{"formula": "Ag₂Ca", "sg": "No. 74", "xc": "PBEsol", "ρ [g/cc]": 6.35, "signed distance to the hull of all other phases (positive above) [meV atom⁻¹]": -13, "total density of states (TDOS) at EF [per eV per atom]": 0.37}
{"formula": "perovskite ZnGeO₃", "sg": "No. 62", "xc": "HSE06", "calculated Eg [eV]": 3.97}
{"formula": "cinnabar HgTe", "sg": "P3121", "xc": "r²SCAN+rVV10", "signed distance to the hull of all other phases (positive above) [meV atom⁻¹]": 11}
{"formula": "TlSbSe₂", "sg": "No. 166", "xc": "HSE06 with spin-orbit coupling", "HSE06 band gap including spin–orbit coupling [eV]": 0.07, "E_inv (HSE06, negative for inverted bands) [eV]": -0.07, "topologically nontrivial band gap calculated with HSE06 [eV]": 0.07}
{"formula": "Ca₂SiO₃CN₂", "sg": "No. 189", "xc": "PBE0", "ε(0)": 8.3}
{"formula": "Bi2FeAlO6", "sg": "Pc", "xc": "r²SCAN+U", "compression modulus [GPa]": 113}
{"formula": "LiTiO₅As", "sg": "No. 15", "xc": "G0W0 with the Bethe-Salpeter equation (from r²SCAN)", "calculated optical band gap (G0W0-BSE) [eV]": 3.97, "lowest direct exciton energy (G0W0+BSE) [eV]": 3.97, "calculated exciton binding energy included in the optical gap [eV]": 0.97}
{"formula": "Al₄Si", "sg": "No. 166", "xc": "r²SCAN, from the Fermi surface", "average plasma frequency [eV]": 11.11}
{"formula": "CdAs", "sg": "No. 61", "case": "temperature: 900, bands: hse06, carriers: electrons, doping: 19", "xc": "r²SCAN's bands fitted to HSE06's (with spin-orbit coupling)", "Eg of the adopted band structure in HSE06 with spin-orbit interaction [eV]": 0.64}
{"formula": "rock salt HfC", "observed": "resistivity = 45 μΩ cm (rock salt)", "xc": "PBEsol", "electron-phonon resistivity at 300 K [μΩ cm]": 13.3}
{"formula": "Bi₁₂O₂₀C(31̄2̄1) slab", "sg": "No. 146", "xc": "r2SCAN", "surface energy per unit area [J/m2]": 0.56}
{"formula": "Be₁₃Pd₂Li₃(101̄0) slab", "sg": "No. 187", "xc": "PBEsol", "surface energy per unit area [J/m2]": 1.93}
{"formula": "fcc Au", "xc": "r2SCAN", "formation enthalpy [eV per atom]": 0.00}
{"formula": "Sn₃PbO₈", "sg": "No. 71", "xc": "r²SCAN+rVV10", "effective hole mass mh* along the direction of largest mass [m_0]": 2.01, "VB1–VB2 splitting at the VBM [eV]": 0.73, "smallest energy separation to the next band among states near the valence band maximum [eV]": 0.51, "splitting between the spin-up and spin-down valence band maxima [eV]": 0.00}
{"formula": "Al₃Be₂BS₈", "sg": "No. 1", "xc": "r2SCAN", "V/N [A^3/atom]": 18.0}
{"formula": "CdKBr₃", "sg": "No. 148", "xc": "HSE06", "HSE06 differential Raman cross section per unit volume of the most intense peak above 50 cm⁻¹ [10⁻⁹ per cm and steradian]": 67.6, "total Raman scattering efficiency above 50 cm⁻¹ (HSE06, LO modes excluded) [10⁻⁹ per cm and steradian]": 178.0, "strongest-peak-to-total Raman area ratio A_peak/A_total (HSE06) [%]": 38, "HSE06 maximum zone-center phonon frequency without the non-analytical term correction [1/cm]": 146}
{"formula": "Al₂GaSi₄As₃", "sg": "No. 160", "xc": "r²SCAN+rVV10", "compression modulus [GPa]": 84}
{"formula": "MgZn2N2", "sg": "Ibca", "xc": "r2SCAN", "shear modulus μ [GPa]": 73, "tensile modulus [GPa]": 187}
{"formula": "Hf₃GeN", "sg": "No. 63", "case": "spin-orbit: if heavy", "xc": "the bands' velocities (r²SCAN, with PBEsol's spin-orbit correction)", "plasma frequency (r2SCAN, with any SOC correction) [eV]": 3.27}
{"formula": "Ga₅As₅H₅IBr₄", "sg": "No. 31", "xc": "r²SCAN+rVV10", "compression modulus [GPa]": 19}
{"formula": "Pd₂As", "sg": "No. 189", "observed": "density = 10.44 g/cm³ (β, Fe2P type (C22), X-ray density)", "xc": "r2SCAN", "ρ [g/cc]": 10.18, "signed distance to the hull of all other phases (positive above) [meV atom⁻¹]": 14, "crystal binding energy relative to isolated atoms [eV per atom]": 4.05, "total density of states (TDOS) at EF [per eV per atom]": 0.54}
{"formula": "Ga₅Mn₁₃Cu₆Te₂₄", "sg": "No. 21", "xc": "a learned potential, quasi-harmonic to first order, on a structure that the potential relaxed and DFT didn't", "axial thermal expansivity (1/c)(dc/dT) at 300 K from an ML potential [×10⁻⁶ K⁻¹]": 1.0}
{"formula": "CaPdO3", "sg": "Cmcm", "case": "(130) surface", "xc": "r2SCAN", "surface energy per unit area [J/m2]": 1.31}
{"formula": "NdSbTe₄", "sg": "No. 129", "xc": "r2SCAN", "ωp,a [eV]": 8.13, "ωp,b [eV]": 8.13, "ωp,c [eV]": 0.57, "difference between the largest and smallest ωp from the r²SCAN meta-GGA [eV]": 7.55}
{"formula": "BaEuF4", "sg": "I41/amd", "xc": "r2SCAN", "remark": "the magnetic order is undecided", "magnetization M [Bohr magnetons per atom]": 1.17}
{"formula": "VCr2Ge", "sg": "Fm-3m", "xc": "r2SCAN", "ρ [g/cc]": 7.27, "crystal binding energy relative to isolated atoms [eV per atom]": 4.06, "total density of states (TDOS) at EF [per eV per atom]": 0.107}
{"formula": "Al₃ZrHf₄C₇", "sg": "No. 156", "xc": "Ziman's formula (on r²SCAN's electron-phonon coupling, with PBEsol's spin-orbit correction)", "d ln ρe-ph/dT at T = 300 K (r2SCAN, SOC-corrected where applicable) [% per K]": 0.469}
{"formula": "SiB₄As₃(221) slab", "sg": "No. 215", "xc": "r²SCAN+rVV10", "surface energy per unit area [J/m2]": 1.82}
{"formula": "AuBa₂O₃", "sg": "No. 12", "xc": "r²SCAN+rVV10", "magnetization M [Bohr magnetons per atom]": 0.00}
{"formula": "GaY₄Se₃", "sg": "No. 139", "case": "spin-orbit: if heavy", "xc": "r2SCAN", "r2SCAN resistivity of a square wire of width 8 nm at 300 K, including any spin-orbit correction [μΩ cm]": 54.5}
{"formula": "TaK₂SbO₆", "sg": "No. 146", "xc": "r2SCAN", "ρ [g/cc]": 5.14, "signed distance to the hull of all other phases (positive above) [meV atom⁻¹]": 58, "crystal binding energy relative to isolated atoms [eV per atom]": 5.22}
{"formula": "Pt₂FeSbO₈", "sg": "No. 65", "xc": "r²SCAN+U", "compression modulus [GPa]": 233}